* a-HfO2 with OH coverage of 6.7 nm⁻², surface Hf atom (bonded to 6 O, and to F of the adsorbate; 1.8 Å below the adsorbate-free surface's top heavy atom) beside intact adsorbed TiF4, adsorbed at an areal density of 0.84/nm²: r2SCAN ΔSCF on r2SCAN+rVV10 geometries (remark: its lab check passed, but had no case like this; one small patch, and a learned potential made the glass; partly dissociated, with a bond stretched by over 18%; a bond of the surface opens; less sure for a transition metal in a compound) EB(Hf 4f7/2) − EB(substrate Hf 4f7/2) 0.69 eV, Hf 4f7/2 core-level shift excluding final-state screening, relative to the same line of the substrate 0.40 eV, final-state (screening) contribution to the Hf 4f7/2 binding energy shift from the substrate line 0.29 eV